Calculated properties

We ran rev-vdW-DF2 on the reaction CC(C)CHCHCC* → CCHCHC(C)C* + C* on Ru(10-15) and found that its C-C distance in the transition state (breaking bond) is 2.01 Å, its magnitude of the transition state's imaginary frequency (rigid slab) is 214 cm-1, its net Bader charge on the adsorbate in the transition state is -1.69 e and its zero-point correction to the forward barrier is -0.02 eV. We ran rev-vdW-DF2 on the elementary step C₂H₄* → 2CH₂* on silicon-terminated IrSi(011) (indexed with b < a < c) and found that its C-C distance in the transition state (breaking bond) is 2.01 Å, its magnitude of the transition state's imaginary frequency (rigid slab) is 456 cm-1, its net Bader charge on the adsorbate in the transition state is -0.72 e and its zero-point correction to the forward barrier is -0.06 eV. When CCHCHCHC* → CHCHCHC* + C* on Si-terminated Mo₃Si(110) is calculated with rev-vdW-DF2 (remark: the barrier may be too low, as DFT didn't follow the whole path), the C-C distance in the transition state (breaking bond) is 2.40 Å, the magnitude of the transition state's imaginary frequency (rigid slab) is 159 cm-1, the net Bader charge on the adsorbate in the transition state is -2.95 e and the zero-point correction to the forward barrier is -0.08 eV. When scission of a ring bond in cyclo[CCCH(O)CHCH]*, yielding CCHCHCH(C)O*, on Ir(211) is calculated with rev-vdW-DF2, the C-C distance in the transition state (breaking bond) is 1.87 Å, the magnitude of the transition state's imaginary frequency (rigid slab) is 532 cm-1, the net Bader charge on the adsorbate in the transition state is -1.00 e and the zero-point correction to the forward barrier is -0.08 eV. We ran rev-vdW-DF2 on decomposition of surface-bound CCCCC to CCC* and C2* on Ru/Si-terminated CsCl-type RuSi (110) (remark: the surface itself rearranges) and found that its C-C distance in the transition state (breaking bond) is 2.14 Å, its magnitude of the transition state's imaginary frequency (rigid slab) is 341 cm-1, its net Bader charge on the adsorbate in the transition state is -3.65 e and its zero-point correction to the forward barrier is -0.04 eV. We ran rev-vdW-DF2 on the elementary step CH₃CH* → CH₃* + CH* on NiSi(111) with mixed Ni/Si termination and found that its C-C distance in the transition state (breaking bond) is 2.08 Å, its magnitude of the transition state's imaginary frequency (rigid slab) is 434 cm-1, its net Bader charge on the adsorbate in the transition state is -1.31 e and its zero-point correction to the forward barrier is -0.08 eV. We ran rev-vdW-DF2 on the reaction CCC* → C2* + C* on Al-terminated θ-CuAl₂(001) (remark: the surface itself rearranges; a much lower path may exist) and found that its C-C distance in the transition state (breaking bond) is 1.97 Å, its magnitude of the transition state's imaginary frequency (rigid slab) is 351 cm-1, its net Bader charge on the adsorbate in the transition state is -4.24 e and its zero-point correction to the forward barrier is -0.09 eV. When breakdown of CH₂CO already adsorbed on rhodium (211) into CH₂* and CO* is calculated with rev-vdW-DF2, the C-C distance in the transition state (breaking bond) is 1.77 Å, the magnitude of the transition state's imaginary frequency (rigid slab) is 396 cm-1, the net Bader charge on the adsorbate in the transition state is -0.27 e and the zero-point correction to the forward barrier is -0.04 eV. We ran rev-vdW-DF2 on the reaction cyclo[CCCHCHCH]* → CCHCHCHC* on Al/Co-terminated CoAl(110) and found that its C-C distance in the transition state (breaking bond) is 2.10 Å, its magnitude of the transition state's imaginary frequency (rigid slab) is 283 cm-1, its net Bader charge on the adsorbate in the transition state is -1.61 e and its zero-point correction to the forward barrier is -0.05 eV. We ran rev-vdW-DF2 on breakdown of CHCHCCHCH already adsorbed on molybdenum (110) into CHCHC* and C₂H₂* and found that its C-C distance in the transition state (breaking bond) is 1.98 Å, its magnitude of the transition state's imaginary frequency (rigid slab) is 204 cm-1, its net Bader charge on the adsorbate in the transition state is -2.31 e and its zero-point correction to the forward barrier is -0.05 eV. When CH₂CH* → CH₂* + CH* on Si-terminated Mo₅Si₃(110) is calculated with rev-vdW-DF2, the C-C distance in the transition state (breaking bond) is 1.98 Å, the magnitude of the transition state's imaginary frequency (rigid slab) is 426 cm-1, the net Bader charge on the adsorbate in the transition state is -1.70 e and the zero-point correction to the forward barrier is -0.08 eV. When the surface step CH₂C* ⟶ CH₂* + C* on the silicon-terminated (112) facet of tetragonal WSi₂ is calculated with rev-vdW-DF2 (remark: the saddle has no imaginary mode on a rigid slab; the saddle is mainly another motion than the bond's breaking), the C-C distance in the transition state (breaking bond) is 2.54 Å, the net Bader charge on the adsorbate in the transition state is -2.87 e and the zero-point correction to the forward barrier is -0.08 eV. When the reaction C2H5* → CH3* + CH2* on Si-terminated tetragonal MoSi2(112) is calculated with rev-vdW-DF2, the C-C distance in the transition state (breaking bond) is 2.12 Å, the magnitude of the transition state's imaginary frequency (rigid slab) is 465 cm-1, the net Bader charge on the adsorbate in the transition state is -0.74 e and the zero-point correction to the forward barrier is -0.10 eV. When dissociation of adsorbed CCCC into 2 adsorbed C2 on the Si-terminated NbSi₂(101̄2) surface is calculated with rev-vdW-DF2, the C-C distance in the transition state (breaking bond) is 2.29 Å, the magnitude of the transition state's imaginary frequency (rigid slab) is 352 cm-1, the net Bader charge on the adsorbate in the transition state is -4.30 e and the zero-point correction to the forward barrier is -0.08 eV. We ran rev-vdW-DF2 on the reaction cyclo[C(C)CCHCHCH]* → CCHCHCHCC* on Al/Sc-terminated Al₃Sc(111) and found that its C-C distance in the transition state (breaking bond) is 1.99 Å, its magnitude of the transition state's imaginary frequency (rigid slab) is 179 cm-1, its net Bader charge on the adsorbate in the transition state is -2.91 e and its zero-point correction to the forward barrier is -0.07 eV. When CCCC(ads) → 2 C2(ads) on CoSi(100) with Co/Si termination is calculated with rev-vdW-DF2, the C-C distance in the transition state (breaking bond) is 2.10 Å, the magnitude of the transition state's imaginary frequency (rigid slab) is 411 cm-1, the net Bader charge on the adsorbate in the transition state is -3.44 e and the zero-point correction to the forward barrier is -0.04 eV. When breakdown of CHCCHC already adsorbed on nickel (111) into CCHC* and CH* is calculated with rev-vdW-DF2, the C-C distance in the transition state (breaking bond) is 1.93 Å, the magnitude of the transition state's imaginary frequency (rigid slab) is 459 cm-1, the net Bader charge on the adsorbate in the transition state is -1.08 e and the zero-point correction to the forward barrier is -0.06 eV. We ran rev-vdW-DF2 on the reaction cyclo[CCCHCHCH]* → CHCHCHCC* on Al-terminated RuAl(100) precovered with 5.6 Cl per nm² (1.07 nm² cell) (remark: the search may have missed a lower arrangement of the layer) and found that its C-C distance in the transition state (breaking bond) is 2.43 Å, its magnitude of the transition state's imaginary frequency (rigid slab) is 228 cm-1, its net Bader charge on the adsorbate in the transition state is -2.28 e and its zero-point correction to the forward barrier is -0.09 eV. We ran rev-vdW-DF2 on the elementary step CH₃C(C)CH* → CH₃CC* + CH* on NiAl(110) with mixed Al/Ni termination and found that its C-C distance in the transition state (breaking bond) is 2.27 Å, its magnitude of the transition state's imaginary frequency (rigid slab) is 226 cm-1, its net Bader charge on the adsorbate in the transition state is -2.48 e and its zero-point correction to the forward barrier is -0.10 eV. We ran rev-vdW-DF2 on the reaction chain-C6* → CCCCC* + C* on Si-terminated C54-TiSi2(111) (chain-C6: a chain of bare carbon atoms) (remark: the surface itself rearranges) and found that its C-C distance in the transition state (breaking bond) is 2.25 Å, its magnitude of the transition state's imaginary frequency (rigid slab) is 330 cm-1, its net Bader charge on the adsorbate in the transition state is -6.38 e and its zero-point correction to the forward barrier is -0.09 eV. When the reaction CHCHCH* → C2H2* + CH* on N/Ti-terminated TiN(100) is calculated with rev-vdW-DF2, the C-C distance in the transition state (breaking bond) is 2.28 Å, the magnitude of the transition state's imaginary frequency (rigid slab) is 134 cm-1, the net Bader charge on the adsorbate in the transition state is -0.42 e and the zero-point correction to the forward barrier is -0.02 eV. When CH₂C(CH₂)N* → CH₂CN* + CH₂* on Ni-terminated δ-Ni₂Si(100) (lattice parameters b < a < c) is calculated with rev-vdW-DF2, the C-C distance in the transition state (breaking bond) is 2.06 Å, the magnitude of the transition state's imaginary frequency (rigid slab) is 323 cm-1, the net Bader charge on the adsorbate in the transition state is -1.83 e and the zero-point correction to the forward barrier is -0.09 eV. We ran rev-vdW-DF2 on the reaction star-C4* → CCC* + C* on Si-terminated CoSi2(111) (star-C4: three bare carbon atoms around a fourth) (remark: the surface itself rearranges) and found that its C-C distance in the transition state (breaking bond) is 1.84 Å, its magnitude of the transition state's imaginary frequency (rigid slab) is 459 cm-1, its net Bader charge on the adsorbate in the transition state is -3.57 e and its zero-point correction to the forward barrier is -0.07 eV. We ran rev-vdW-DF2 on the reaction CHCHCHC* → CHCHC* + CH* on Si-terminated HfSi(210) (axes b < c < a) and found that its C-C distance in the transition state (breaking bond) is 2.10 Å, its magnitude of the transition state's imaginary frequency (rigid slab) is 371 cm-1, its net Bader charge on the adsorbate in the transition state is -3.23 e and its zero-point correction to the forward barrier is -0.09 eV. We ran rev-vdW-DF2 on the reaction CCC* → C2* + C* on Al/Ir-terminated IrAl(110) and found that its C-C distance in the transition state (breaking bond) is 1.97 Å, its magnitude of the transition state's imaginary frequency (rigid slab) is 450 cm-1, its net Bader charge on the adsorbate in the transition state is -1.70 e and its zero-point correction to the forward barrier is -0.07 eV. We ran rev-vdW-DF2 on the reaction CHCC* → CH* + C2* on Si-terminated TaSi2(10-12) and found that its C-C distance in the transition state (breaking bond) is 2.00 Å, its magnitude of the transition state's imaginary frequency (rigid slab) is 438 cm-1, its net Bader charge on the adsorbate in the transition state is -3.19 e and its zero-point correction to the forward barrier is -0.07 eV.